Calculated properties

Compound	Symmetry	Theory	Computed bandgap [eV]
Ba3Sb2O8	R-3m	DSH+SOC	6.4